First-principles data

Li2In in Cmcm / r²SCAN / ρ × λ (worst axis) 23.6 ×10⁻¹⁶ Ω m²
CuTiTeO6 in C2/c / r²SCAN / C44 26.9 GPa / C55 34.0 GPa / C66 72.7 GPa / C15 -4.2 GPa / C25 2.1 GPa / C35 8.4 GPa
ZrCo4Ge6 in I-42m / r²SCAN / V/N 14.7 Å³ per atom
Cs2RbAlAs2 in Ibam / r2SCAN+rVV10 / nearest-neighbour bond length d(Al–As) 2.55 Å / Rb–Rb nearest-neighbor distance 3.39 Å / nearest-neighbour bond length d(Cs–As) 3.52 Å
CrMnAs in P4/nmm / r²SCAN / bulk modulus K 73 GPa
La6Ru2Zn in C2/m / r²SCAN / imaginary part of the interband dielectric function at 0.5 eV 86 / imaginary part of the interband dielectric function at 0.75 eV 54 / imaginary part of the interband dielectric function at 1 eV 44 / imaginary part of the interband dielectric function at 1.25 eV 35 / imaginary part of the interband dielectric function at 1.5 eV 30 / imaginary part of the interband dielectric function at 2 eV 21
HfZrB4 in Pmmm / r²SCAN / number of 5d electrons per hafnium atom in filled states 3.0 / occupied Hf 5d band centre relative to E_F -4.16 eV / number of 4d electrons per zirconium atom in filled states 3.0 / occupied Zr 4d band centre relative to E_F -3.93 eV / number of 2p electrons per boron atom in filled states 2.5 / occupied B 2p band centre relative to E_F -5.13 eV
HfZrPd6 in P63/mmc / r²SCAN / absorption cross section per unit volume of a small sphere in water from 400 to 700 nm 6.9 μm²/μm³ / absorption cross section per unit volume of a small sphere in water from 700 to 1350 nm 2.1 μm²/μm³
AuRh2S4 in Fd-3m / r²SCAN / N_5d(E_F) of Au in states/(eV·Au atom) 0.69 / N_4d(E_F) of Rh in states/(eV·Rh atom) 0.69 / N_3p(E_F) of S in states/(eV·S atom) 0.77
C30H18N6O4S12 in P-1 / r2SCAN+rVV10 / number of 2p electrons per carbon atom in filled states 2.4 / mean energy of the filled carbon 2p states measured from the valence band edge -6.53 eV / number of 1s electrons per hydrogen atom in filled states 0.5 / mean energy of the filled hydrogen 1s states measured from the valence band edge -7.62 eV / number of 2p electrons per oxygen atom in filled states 4.6 / mean energy of the filled oxygen 2p states measured from the valence band edge -5.15 eV
HgSn4Se8 in R-3m / r2SCAN+rVV10 / ε_1 at 633 nm 8.7 / imaginary part of the dielectric function at 633 nm 3.1
KCd(OCN)3 in Pnma / HSE06 / computed lowest direct bandgap 5.78 eV / computed band gap including spin-orbit coupling 5.73 eV